First-principles data

## Ni2Si [No. 62], Pd impurity, chemical potentials bounded by the elemental phases or spontaneous vacancy formation, competing compounds not considered
PBEsol on r2SCAN geometries results
remark: the same calculation in r2SCAN missed its lab check
equilibrium activation energy Q for diffusion via Ni vacancies in the Ni-rich limit, measured from its lowest-energy site: 2.54 eV
activation energy for Ni-vacancy-mediated diffusion at equilibrium under Si-rich conditions, referenced to the most stable site: 1.58 eV

## Ni2Al3 [P-3m1], dissolved Mn, rich limits set by the pure elements or spontaneous vacancies, ignoring other compounds
DFT (r2SCAN) results
remark: this method missed its lab check; this route is in doubt
equilibrium activation energy Q for diffusion via Ni vacancies in the Ni-rich limit, measured from its lowest-energy site: 6.35 eV
activation energy for Al-vacancy-mediated diffusion at equilibrium under Ni-rich conditions, referenced to the most stable site: 2.88 eV
activation energy for Ni-vacancy-mediated diffusion at equilibrium under Al-rich conditions, referenced to the most stable site: 3.01 eV
equilibrium activation energy Q for diffusion via Al vacancies in the Al-rich limit, measured from its lowest-energy site: 4.86 eV